{"formula": "SrGeTeO6", "sg": "P312", "xc": "r2SCAN meta-GGA", "maximum e_33 over all directions [C m⁻²]": 0.07, "maximum longitudinal piezoelectric strain coefficient [pC/N]": 0.8, "highest piezoelectric d constant for shear deformation [pC/N]": 2.5, "magnitude of the hydrostatic piezoelectric strain constant [pC/N]": 0.0, "maximum longitudinal piezoelectric voltage coefficient [mV m/N]": 8.6, "highest thickness coupling coefficient k_t² [%]": 0.0}
{"formula": "YWN3", "sg": "Cmcm", "xc": "r2SCAN meta-GGA", "E_form [eV atom⁻¹]": -1.20}